Calculated properties

When S-doped wurtzite ZnO (2.08% anion substitution) (Zn$_{48}$O$_{47}$S periodic cell, no epitaxial constraint, relaxed lattice) is calculated with PBEsol (remark: not checked against measurements), the low-frequency dielectric constant for E ⊥ c, clamped cell is 10.07 and the ε$_{zz}$ (static, z ∥ c) at constant strain is 10.94.

We ran r2SCAN on P-doped wurtzite Al$_{0.67}$Sc$_{0.33}$N (2.08% anion substitution) (relaxed lattice parameters and positions (zero stress), one Al$_{32}$Sc$_{16}$PN$_{47}$ SQS, no configurational averaging) and found that its low-frequency dielectric constant for E ⊥ c, clamped cell is 9.68 and its ε$_{zz}$ (static, z ∥ c) at constant strain is 13.44.

When gadolinium-doped wurtzite AlN (8.33% of cation sites) ((0001) film, in-plane biaxial strain +1%, a single quasi-random Al$_{44}$Gd$_4$N$_{48}$ configuration) is calculated with r2SCAN+rVV10 (remark: not checked against measurements), the low-frequency dielectric constant for E ⊥ c, clamped cell is 8.74 and the ε$_{zz}$ (static, z ∥ c) at constant strain is 10.55.

When wurtzite GaN with Sc on 45.8% of the cation sites (stress-free, one quasi-random Ga26Sc22N48 cell) is calculated with LDA (remark: not checked against measurements), the low-frequency dielectric constant for E ⊥ c, clamped cell is 11.32 and the ε$_{zz}$ (static, z ∥ c) at constant strain is 14.94.

When wurtzite GaN with Li on 4.17% of the cation sites and Ti on 8.33% of the cation sites (stress-free, one quasi-random Ga42Ti4Li2N48 cell) is calculated with LDA (remark: not checked against measurements), the low-frequency dielectric constant for E ⊥ c, clamped cell is 10.60 and the ε$_{zz}$ (static, z ∥ c) at constant strain is 11.89.

We ran HSE06 on wurtzite-structure AlN containing 2.08 at.% lithium and 4.17 at.% hafnium relative to total cations (relaxed lattice parameters and positions (zero stress), one Al$_{45}$Hf$_2$LiN$_{48}$ SQS, no configurational averaging) and found that its low-frequency dielectric constant for E ⊥ c, clamped cell is 8.03 and its ε$_{zz}$ (static, z ∥ c) at constant strain is 9.86.

When wurtzite-structure AlN containing 12.5 at.% magnesium and 12.5 at.% germanium relative to total cations (relaxed lattice parameters and positions (zero stress), one Al$_{36}$Mg$_6$Ge$_6$N$_{48}$ SQS, no configurational averaging) is calculated with HSE06, the low-frequency dielectric constant for E ⊥ c, clamped cell is 8.09 and the ε$_{zz}$ (static, z ∥ c) at constant strain is 9.40.

We ran r2SCAN on wurtzite Al0.67Sc0.33N with Mg on 18.8% of the cation sites and compensating vacancies on 6.25% of the N sites (stress-free, one quasi-random Al23Sc16Mg9N45 cell) and found that its low-frequency dielectric constant for E ⊥ c, clamped cell is 9.40 and its ε$_{zz}$ (static, z ∥ c) at constant strain is 13.33.